First-principles data

Calculations on the V_Bi× defect in Bi₂O₂Se [I4/mmm] (25 atoms per supercell) with DFT (PBE) (remark: doubtful: the moment doesn't fit the electron count, so bands are partly filled on this k-mesh) yield a net spin moment of the cell of 1.439 μB and a largest spin moment on one atom of 0.206 μB.

Calculations on Fe₂CoPd (110) [P4/mmm] (5.8-Å-thick slab) with PET-OMat-S (machine-learned potential) yield a surface energy of 2.00 J/m².